Calculations on 1L WSSe (Se side down) contacted by Td-MoTe2 with r²SCAN+rVV10 yield a unrelaxed work of separation of 0.272 J/m², a spacing of 3.542 Å, a work function of the contact of 4.643 eV and a change of vacuum level on adding the sheet of 0.739 eV.
With r²SCAN+rVV10, we obtain for 1L MoSSe (Se side down) contacted by Au(110) a unrelaxed work of separation of 0.785 J/m², a spacing of 2.611 Å, a work function of the contact of 5.068 eV and a change of vacuum level on adding the sheet of 0.039 eV.
Calculations on 1L ZrSe3 contacted by Cr(100) with r²SCAN+rVV10 (remark: the sheet didn't stay whole) yield a unrelaxed work of separation of 5.192 J/m², a spacing of 1.748 Å, a work function of the contact of 4.201 eV and a change of vacuum level on adding the sheet of 0.861 eV.
Calculations on monolayer Bi2Se3 on Bi(01-12) with r²SCAN+rVV10 yield a unrelaxed work of separation of 0.351 J/m², a spacing of 3.271 Å, a work function of the contact of 4.132 eV and a change of vacuum level on adding the sheet of 0.539 eV.
With r²SCAN+rVV10, we obtain for 1L GaS contacted by Ir(111) a unrelaxed work of separation of 0.866 J/m², a spacing of 2.312 Å, a work function of the contact of 5.634 eV and a change of vacuum level on adding the sheet of -1.169 eV.
With r²SCAN+rVV10, we obtain for 1L WS2 contacted by Fe(100) a unrelaxed work of separation of 1.013 J/m², a spacing of 2.298 Å, a work function of the contact of 3.841 eV and a change of vacuum level on adding the sheet of 0.517 eV.
Calculations on 1L MoTe2 contacted by Zr(0001) with r²SCAN+rVV10 yield a unrelaxed work of separation of 1.557 J/m², a spacing of 2.668 Å, a work function of the contact of 4.322 eV and a change of vacuum level on adding the sheet of -0.081 eV.
Calculations on 1L WSi2N4 contacted by VN(100) with r²SCAN+rVV10 yield a unrelaxed work of separation of 0.437 J/m², a spacing of 3.216 Å, a work function of the contact of 3.794 eV and a change of vacuum level on adding the sheet of -0.248 eV.